First-principles data

With DFT-HSE06, we obtain for NaBaTaReO6 (P42/mmc) an atomic volume of 12.7 Å3/atom.